First-principles data

Task: estimate the HSE03 result for Sn3Ge4C (P3m1) (+2% uniaxial strain along [0001], other dimensions held).
Answer: calculated bandgap energy 0.0 eV